DFT results

crystal & functional & remark & activation barrier from the adsorbed reactant [eV] \\
\hline
the reaction CH3* → CH2* + H* on Ru(10-11) & rev-vdW-DF2 & this method missed its lab check & 0.43 \\